Simulation summary

1. SnIn₇Cu₄Ni₂ (No. 6): MACE-MPA-0 (machine-learned potential) formation energy 0.00 eV/atom
2. TiRu2Ni (P4/mmm): DFT-PBEsol formation energy -0.30 eV/atom
3. PbS₂ (lead(IV) sulfide) (No. 186): rev-vdW-DF2 volume 23.7 Å³/atom
4. C₁₈H₁₂IN₃O₃ (No. 2): vdW-DF2 formation energy -0.20 eV/atom